Calculated properties

compound, symmetry, case, functional, result
PtSeTl, C2/m, -, r2SCAN+rVV10, heat of formation -0.37 eV atom⁻¹
alpha-quartz silicon dioxide, -, N–Zr complex (N_O–Zr_Si), HSE06 hybrid DFT, binding energy for (N_O-Zr_Si)²⁺ formed from N_O⁺ + Zr_Si⁰ + h⁺ (positive = bound) 1.66 eV; binding energy for (N_O-Zr_Si)⁺ formed from N_O⁺ + Zr_Si⁰ (positive = bound) 0.12 eV; binding energy for (N_O-Zr_Si)⁰ formed from N_O⁰ + Zr_Si⁰ (positive = bound) -0.34 eV; binding energy for (N_O-Zr_Si)⁻ formed from N_O⁻ + Zr_Si⁰ (positive = bound) -0.16 eV